Sc8FeCu2 in C2/m, monoclinic / vdW-DF2 / density of states within about 0.4 eV of the Fermi level: 0.920 states/eV per atom
Pd4Si in Fdd2, orthorhombic / HSE (remark: doubtful: it relaxed to a cell whose proportions differ from the given one's by over 8%) / density of states within about 0.4 eV of the Fermi level: 0.323 states/eV per atom
PbGaBO4 in Pnma, orthorhombic, neutral vacancy on the gallium sublattice, 28-atom supercell, referenced to the pure elements / r²SCAN / formation energy: 10.12 eV
Ba4Ga3Ge in Pmm2, orthorhombic, neutral vacancy on the barium sublattice (next to 8 Ba, 5 Ga and 2 Ge), calculated in a cell of 32 atoms / GGA-PBEsol / density of states within about 0.4 eV of the Fermi level: 0.875 states/eV per atom
LaYP2 in P4/mmm, tetragonal, neutral vacancy on the phosphorus sublattice (next to 2 La and 4 Y), 32-atom supercell, referenced to the pure elements / N12 (remark: doubtful: it includes the strain energy of another functional's geometry) / formation energy: 2.69 eV
Nb12Pd3In in Pmmm, orthorhombic, neutral vacancy on the palladium sublattice (site 2 of 2), 32-atom supercell, referenced to the pure elements / r²SCAN / formation energy: 3.87 eV
YAgSe2 in P2/m, monoclinic / r²SCAN / mean distance from Ag to its 4 nearest neighbours: 2.699 Å
BaCuAsS4 in I-4, tetragonal, neutral sulfur self-interstitial, 28-atom supercell, referenced to the pure elements / DFT-LDA (remark: doubtful: it includes the strain energy of another functional's geometry) / formation energy: -0.07 eV
Na4Al2Sc2Te3Se5 in Cm / vdW-DF2 / mean electron effective mass: 0.36 m_e
Co3Si(101) surface in I4/mcm, tetragonal, 6.0 Å thin film / GGA-PBEsol / computed band gap: 0.00 eV; vs experiment: bulk Co3Si (phase not stated): band gap = 0 eV (metallic, no gap)
BaPbAl4O8 in Pm / SCAN (remark: doubtful: it includes the strain energy of another functional's geometry) / formation energy: -3.11 eV/atom
Nb2CuZn3 in P63/mmc, neutral Nb vacancy, 36-atom cell, from the pure elements / optB88-vdW (remark: doubtful: it includes the strain energy of another functional's geometry) / formation energy: 2.00 eV
In4Al3As6Sb in Cm, Sn substituting for In (site 1 of 4), 1 in 12 / optB88-vdW / computed gap between filled and empty levels: 0.000 eV
Sr2Cu in I4/mcm, (100) surface, 11.4 Å film / r²SCAN (remark: doubtful: the cells may differ in a second way, such as a distortion that only some of them made, so their differences needn't come from the stated change) / surface energy: 0.35 J/m2
RhCoNiAl3(11-20) surface in P3m1, trigonal, 4.1 Å thin film / GGA-PBEsol / work function: 4.79 eV
BaMoO4 in C2/c / r²SCAN / median energy of the optical transitions: 8.248 eV
rock-salt SrO / DD-RSH-CAM / computed widest gap near the Fermi level: 6.177 eV / computed gap between filled and empty levels: 6.177 eV; vs experiment: band gap = 6.0 eV
Ti3InS6(11-20) surface in R-3, rhombohedral, 8.7 Å thin film / HSE / computed band gap: 0.00 eV
Cd6NiPtAu4 in I4/mmm, tetragonal / r²SCAN / formation energy: -0.17 eV/atom
CdHg3Se3Te in R3m, rhombohedral / Stillinger-Weber (force field) / volume: 29.4 Å³/atom
KZnP in P63/mmc, (11-20) surface, 4.0 Å film / HSE / computed band gap: 1.91 eV
CoPt3Cu3Ni in C2, monoclinic / MACE-MPA-0 (machine-learned potential) / volume: 13.2 Å³/atom
YPd3Al2 in P6_3/mmc, hexagonal, substitutional zinc on the palladium site (4-fold site), 1-in-24 replacement / GGA-PBEsol / substitution energy: 1.36 eV
SrPb3Te4 in Cmmm, orthorhombic, neutral vacancy on the strontium sublattice, calculated in a cell of 32 atoms / r2SCANh (remark: doubtful) / net spin moment of the cell: 0.250 μB / largest spin moment on one atom: 0.097 μB
HgZn2Te3 in I-4m2, (100) surface, 4.4 Å film / HSE / computed smallest direct gap: 2.426 eV
Cd4SSe2Te in Amm2, orthorhombic / Stillinger-Weber (force field) / volume: 28.4 Å³/atom
Na2PbCdCl6 in R3, rhombohedral, substitutional magnesium on the sodium site (site 1 of 2), 1-in-8 replacement / r²SCAN (remark: doubtful) / substitution energy: 1.41 eV
Pt4SSe6Te in Cm, monoclinic / r²SCAN (remark: doubtful) / density of states within about 0.4 eV of the Fermi level: 0.205 states/eV per atom
TaMo3Se8 in Pm, monoclinic, ultrathin sheet, 2 monolayers / HSE / work function: 5.55 eV
La6NO5 in C2/m, monoclinic, neutral vacancy on the oxygen sublattice (site 1 of 3), calculated in a cell of 36 atoms / HISS / density of states within about 0.4 eV of the Fermi level: 0.341 states/eV per atom
RbFe2Te3 in C222_1, orthorhombic, substitutional rhodium on the iron site, 1-in-8 replacement / HSE (remark: doubtful: the cells may differ in a second way, such as a distortion that only some of them made, so their differences needn't come from the stated change) / density of states within about 0.4 eV of the Fermi level: 0.049 states/eV per atom
HfFeP in Pnma, orthorhombic, substitutional sulfur on the phosphorus site, 1-in-8 replacement / r²SCAN / lattice constant a: 6.215 Å / lattice constant b: 3.702 Å / lattice constant c: 6.972 Å / mean distance from the doped site to its 9 nearest neighbours: 2.498 Å / change in volume per atom: -0.397 %